{"formula": "alpha-beryllium monoxide", "case": "Ag incorporated on the Be sublattice", "xc": "DFT-r2SCAN", "remark": "the spin is unsure", "Ag site-projected magnetic moment inside the PAW augmentation sphere, defect charge 0 [Bohr magnetons]": 0.44}